Formula, Symmetry, Case, Functional, Remark, Result
an isolated pair of neutral Fe and Hg atoms, -, "lowest electronic state found, head-on collision, by centre-of-mass energy", scalar-relativistic r2SCAN, not checked against measurements, distance of closest approach at 1 eV 2.110 Å; distance of closest approach at 3 eV 1.929 Å; distance of closest approach at 10 eV 1.680 Å; distance of closest approach at 30 eV 1.422 Å; distance of closest approach at 100 eV 1.126 Å; distance of closest approach at 300 eV 0.880 Å
amorphous In2O3, -, "In atom (bonded to 6 O; 2.87 Å from the defect) at interstitial H (charge -1; as a hydroxyl; nearest metals In at 2.6 Å, In at 2.7 Å, In at 2.8 Å, In at 2.9 Å and In at 2.9 Å)", LAK on r2SCAN geometries, "such values missed their lab check, which had only other elements; a learned potential made the glass; it may ionize in a larger cell; metals trap two of the electrons, and in HSE06 such forms are almost never as stable as charge +1; includes a lasting rearrangement of the glass", ¹¹⁵In C_Q 135 MHz
otherwise hydrogen-covered In0.25Ga0.75N(0001) surface, -, "reaction NH2* + H* → NH3(g) (recombinative desorption) at two neighbouring top atoms (Ga-NH2 and Ga-H), H on three top atoms in four, 1.11 nm² cell", r2SCAN+rVV10, one random arrangement of the alloy, ZPE correction to the barrier -0.06 eV; zero-point vibrational contribution to the energy of reaction to the separated products -0.01 eV
bare (010) β-Ga2O3, -, "Hf atom (in Cl3Hf; bonded to 3 Cl, and to 2 O of the surface) of the adsorbed product of the step HfCl4 → HfCl3* + Cl*, coverage 0.73 per nm²", HSE06 ΔSCF on r2SCAN+rVV10 geometries, "not checked against measurements; the surface is metastable, as it has a lower form; the product may have lower forms; less sure for a transition metal in a compound", Hf 4f7/2 BE shift from Hf with 4 bonded Cl neighbors in HfCl4 vapor -1.26 eV
a-SiO2 with a surface OH coverage of 4.1 per nm², -, "reaction [C8H11O2Si]* + Ru(tmm)(CO)3 → [C8H11O2Si]Ru(tmm)(CO)2* + CO (Ru(tmm)(CO)3 = tricarbonyl(trimethylenemethane)ruthenium) at a full inhibitor layer of trimethoxy(phenyl)silane (bound by SiPh(OMe)3 + H* → SiC8H11O2* + CH4O; 2.1 per nm²), less one molecule per cell,, 1.45 nm² cell, gas at 10 Pa", transition-state theory on HSE06-D3(BJ)//r2SCAN+rVV10, not checked against measurements; an unconfirmed saddle; one patch of a glass that a learned potential made; the reference layer relaxed to a lower form; the separated products may be too high; the slab has a lower form; with estimated vibrations, "log10(r_net / s⁻¹) per site at 150 °C, competing reactions neglected -21.6; log10(r_net / s⁻¹) per site at 250 °C, competing reactions neglected -17.8; log10(r_net / s⁻¹) per site at 350 °C, competing reactions neglected -15.2"
amorphous HfO2 with 6.7 OH per nm², -, "surface Hf atom (bonded to 6 O, and to S of the adsorbate; 3.3 Å below the adsorbate-free surface's top heavy atom) beside intact adsorbed BuSH, coverage 0.84 per nm²", r2SCAN ΔSCF on r2SCAN+rVV10 geometries, "its lab check passed, but had no case like this; one small patch, and a learned potential made the glass; its calibration, in a metal, may not carry over; less sure for a transition metal in a compound", Hf 4f7/2 core-electron binding energy (CEBE) from the adsorbate-free substrate's vacuum level on a scale anchored to one measured line 20.73 eV
bare (111)-oriented copper surface, -, "C atom (bonded to 3 H and C) of intact adsorbed BuSH, coverage 1.14 per nm²", PBEsol ΔSCF on r2SCAN+rVV10 geometries, not checked against measurements; the hole is probably overscreened in this small cell, "core-level C 1s binding-energy shift (relative to C bonded to 3 H and C in gaseous BuSH, after adding the adsorbate-free surface's work function) -1.02 eV"
elementary step CCHCHCC* → CHCHCC* + C* on RhAl(110) with mixed Al/Rh termination, -, -, harmonic transition-state theory on rev-vdW-DF2, "this method missed its lab check on barriers; the barrier may be too low, as DFT didn't follow the whole path", "log10(k1/s⁻¹), forward step, T = 200 °C -7.7; log10(k1/s⁻¹), forward step, T = 300 °C -4.1; log10(k1/s⁻¹), forward step, T = 400 °C -1.5; log10(k_rev/s⁻¹) at 300 °C, per site at unit coverages 6.6"
2×1-reconstructed Si(100) with both atoms of each dimer terminated by one H apiece, -, "reaction AsH3 → AsH2* + H* (opening one of the surface's Si-Si bonds), 1.18 nm² cell, gas at 10 Pa", transition-state theory on rev-vdW-DF2//r2SCAN+rVV10, this method missed its lab check on sticking probabilities, "log10(r_net / s⁻¹) per site at 150 °C, competing reactions neglected -17.2; log10(r_net / s⁻¹) per site at 250 °C, competing reactions neglected -13.7; log10(r_net / s⁻¹) per site at 350 °C, competing reactions neglected -11.3; log10(r_net / s⁻¹) per site at 450 °C, competing reactions neglected -9.5"
gas-phase dissociative ionization e⁻ + c-C5F8 → C5F7 (SMILES F[C]1C(F)=C(F)C(F)(F)C1(F)F) + F⁺ + 2 e⁻, -, parent molecule: octafluorocyclopentene, r2SCAN-D4//ωB97X-D3(BJ), -, thermochemical onset at 0 K 21.87 eV
NbSi2, P6222, Pt on Si's site, r2SCAN, not checked against measurements, "E_f − E_f,min for Pt sites, Nb-rich limit bounded by zero native defect formation energy 0.00 eV; E_f − E_f,min for Pt sites, Si-rich limit bounded by zero native defect formation energy 3.77 eV; ΔEf relative to the most stable Pt site (midpoint chemical potentials) 0.36 eV"
B33 HfNi, Cmcm, "r2SCAN structure, axes a < c < b", r2SCAN + SOC + Boltzmann transport with a constant mean free path, the same calculation in r2SCAN missed its lab check, effective carrier density derived from the magnitude of the averaged Hall coefficient at 295 K 28.0 ×10²² cm⁻³; Hall mobility at 295 K normalized to a 1 nm mean free path 0.154 cm² V⁻¹ s⁻¹
ZnInGaO4, R3m, "B_Ga center, ordered model, neutral, 1e20 defects/cm³, averaged over directions", r2SCAN + T-matrix and Boltzmann transport, "this method missed its lab check; the real, disordered material conducts heat much less well", lattice thermal conductivity κL at 300 K in the mass-only approximation for defect scattering 24.0 W/(m·K); lattice thermal conductivity at 300 K with defect scattering from force-constant changes only 20.7 W/(m·K)
hydrogenated amorphous silicon carbonitride (SiCN:H) with 21% H (modelled as Si46N32C26H28), -, "one H2 molecule, at one cell's bottleneck, in a ring of 6 Si, 4 C and 2 N atoms, centred 1.34 Å from the nearest atom of the undisturbed glass, closest contact H to H 1.66 Å, at the transition state", r2SCAN+rVV10, "the glass is a bond-switching model; for the intact gas, which may also react with the glass", overall charge on the molecule by Bader partitioning -0.05 e; bond length r of the molecule 0.741 Å; displacement of the most displaced atom of the amorphous host 0.57 Å; ΔE_strain of the amorphous host 0.48 eV
HO2⁻-mediated Ge–Ge bond oxidation of the Ge model cluster GeH(OH)2–GeH3 in water, -, "3 further explicit waters, etchant at 1 mol/L, multistep oxidation", ωB97M-V/C-PCM//B3LYP-D4, "this method missed its lab check; probably too high, as this functional overestimates saddles with a long O-O bond", "G_rel of TS2 (Ge–O formation + Ge–Ge scission + O–O scission + H transfer, 25 °C, zero at isolated reactants) 67.9 kJ/mol"
gaseous Ag(PH3)⁻, -, "singlet, in loosely held pieces, anion of: (phosphine)silver", ωB97X-D3(BJ), -, distance between Ag and P 4.214 Å
elementary step cyclo[C(CH2CH3)CHCH(O)CHCH]* → cyclo[C(CHCH3)CHCH(O)CHCH]* + H* on the Ru(10-11) surface, -, -, optB88-vdW//rev-vdW-DF2, not checked against measurements, energy of reaction with all species adsorbed separately -0.47 eV
(10-14) NiCl2, -, "reaction Ni* + Cl* + HI(g) → NiI* + HCl(g) at a top Ni atom (originally bonded to 5 Cl), 1.44 nm² cell", HSE06-D3(BJ)//r2SCAN+rVV10, not checked against measurements, ΔE_rxn for the ligand-uptake step -0.27 eV
alpha-Si3N4, P31c, Cr_i center, r2SCAN with HSE06 band edges, a lower state may be missing; less sure for a partly filled d or f shell; a charge may not be stable; an unsure finite-size correction; the carriers may be the host's own; the host's gap may be too narrow, (+2/+3) defect level above the top of the valence band 0.09 eV; (+2/+3) defect level below the bottom of the conduction band 6.04 eV
amorphous In-Ga-Zn oxide (In:Ga:Zn = 2:1:3), -, "O atom (neighbours Zn at 1.93 Å (which has 5 O), In at 2.03 Å (4 O), In at 2.08 Å (5 O); 3.21 Å from the defect) at an O vacancy (charge +1; the missing O was bonded to 1 In and 2 Zn; nearest metals Zn at 1.5 Å, In at 2.0 Å, Zn at 2.6 Å, Zn at 3.3 Å and Zn at 3.4 Å)", LAK on r2SCAN geometries, not checked against measurements; a learned potential made the glass; it may ionize in a larger cell; this form is never the stable one in HSE06, ¹⁷O isotropic hyperfine coupling constant -53.0 MHz; ¹⁷O hyperfine principal value (smallest in magnitude) -40.9 MHz; principal value of A(¹⁷O) with the second-largest magnitude -41.0 MHz; largest-magnitude ¹⁷O A-tensor principal component -77.1 MHz
bare (110)-oriented molybdenum surface, -, "Ga atom (bonded to 4 Mo of the surface) of reacted GaCl3 (split into Ga (on Mo) and 3 × Cl (on Mo)), coverage 0.89 per nm²", RPBE ΔSCF on r2SCAN+rVV10 geometries, "its lab check passed, but had no case like this; its calibration, in a metal, may not carry over; other products may be lower", Fermi-referenced Ga 2p3/2 XPS binding energy calibrated to a single measured peak 1115.64 eV
IrAl3, P63/mmc, -, r2SCAN+rVV10//rev-vdW-DF2, -, "ΔHf(298 K), harmonic approximation -0.718 eV/atom"
wurtzite Ga0.75Sc0.25N:O with 6.25% anion-site substitution and 2.08% of cation sites vacant for charge compensation, -, "stress-free, one quasi-random Ga35Sc12N45O3 cell, uniform polarization reversal through the layered hexagonal structure", PBEsol, not checked against measurements, "ferroelectric switching energy barrier 225.1 meV per formula unit; relative energy of the reversed state (initial state = 0, dopants not redistributed) 9.8 meV per formula unit"
"amorphous multicomponent oxide with In, Ga and Zn cations in a mole ratio of 4:2:3", -, "Ga atom (bonded to 4 O; 3.26 Å from the defect) at interstitial H (charge -1; as a hydroxyl; nearest metals Zn at 2.4 Å, Ga at 2.5 Å, Zn at 3.0 Å, In at 3.2 Å and Ga at 3.3 Å)", HSE06 on r2SCAN geometries, "such values missed their lab check; a learned potential made the glass; it may ionize in a larger cell; metals trap two of the electrons, and in HSE06 such forms are almost never as stable as charge +1; includes a lasting rearrangement of the glass", nuclear quadrupole coupling constant C_Q of ⁷¹Ga 18.5 MHz
"W (110), bare", -, "reaction HfCl4 → HfCl3* + Cl* at a full inhibitor layer of benzotriazole (bound by benzotriazole → C6H5N3*; 2.0 per nm²), 1.48 nm² cell", r2SCAN+rVV10, -, reacting Hf-Cl distance at the transition state 2.65 Å; reacting Cl-W distance at the transition state 2.97 Å
CH2OH on the Si-terminated PtSi(011) surface (axes b < a < c), -, -, RPBE//rev-vdW-DF2, the same calculation in rev-vdW-DF2 missed its lab check, "formation energy relative to CH4(g), H2O(g) and H2(g) 1.04 eV"
aqueous half-reaction [RuF5(H2O)]⁻ + e⁻ ⇌ [RuF5(H2O)]²⁻, -, -, ωB97M-V/SMD//B3LYP-D4 with no outer waters and a literature proton hydration energy, this method missed its lab check; the method's mean absolute error on like measurements is 0.49 V, standard electrode potential vs SHE 0.40 V
an isolated pair of neutral Na and W atoms, -, "lowest electronic state found, classical scattering by the repulsive part of the potential, by centre-of-mass energy", scalar-relativistic LDA, not checked against measurements, transport cross-section σtr at E = 100 eV 3.57 Å²; transport cross-section σtr at E = 300 eV 2.09 Å²; transport cross-section σtr at E = 1000 eV 1.08 Å²; transport cross-section σtr at E = 3000 eV 0.546 Å²
Al–Cl bond scission on Al-terminated Al3Ti(110) (*Al(CH3CH(CH3)O)Cl2 → *Al(CH3CH(CH3)O)Cl + *Cl), -, -, harmonic transition-state theory on rev-vdW-DF2, this method missed its lab check on barriers, "log10(k1/s⁻¹), forward step, T = 200 °C 9.8; log10(k1/s⁻¹), forward step, T = 300 °C 10.3; log10(k1/s⁻¹), forward step, T = 400 °C 10.7; log10(k_rev/s⁻¹) at 300 °C, per site at unit coverages 12.7; reactive sticking coefficient at 300 °C (log10) 0.0"
(11-20) 4H-SiC with a nitrided SiO2 dielectric, -, N atom (bonded to 3 Si at 1.70 to 1.81 Å; 1.7 Å from the defect's centre; 0.9 Å into the 4H-SiC from the interface) at a Si dangling bond (backed by two C and one N) (charge +1; 0.9 Å into the 4H-SiC from the interface) in a stack, HSE06 ΔSCF, atoms' shifts narrowly missed their lab check; one small model of the interface, XPS binding-energy shift of N 1s from the same atom's defect-free value 1.11 eV
gas-phase reaction GaCp → Ga + Cp, -, -, ωB97M-V//PBE0-D3(BJ), not checked against measurements, BDE at 298 K 350.2 kJ/mol; ΔGr at 298 K and 1 bar 305 kJ/mol; ΔGr at 500 K and 1 bar 275 kJ/mol; ΔGr at 700 K and 1 bar 244 kJ/mol
product complex of the gas-phase ligand exchange Ru(Me-amd)2(CO)2 + Al(CH3)3 → Ru(Me-amd)(CH3)(CO)2 + Al(Me-amd)(CH3)2, -, "singlet; Me-amd: N,N'-dimethylacetamidinate", ωB97X-D3(BJ), -, "ΔS(298 K, 1 bar) relative to separated reactants -251.3 J/(mol K); length of the additional N-Al bond between the two reactants 1.90 Å; N-Al MBO (additional reactant–reactant bond) 0.74; total Hirshfeld charge of the reactant 1 fragment 0.27 e"